First-principles data

According to DFT (LDA), HfIrCoAl (#216) has a density of states within about 0.2 eV of the Fermi level of 0.655 states/eV per atom, a mean Fermi velocity of 3.144 10⁵ m/s, a spin polarisation near the Fermi level of -12.25 % and a largest spin moment on one atom of 0.569 μB.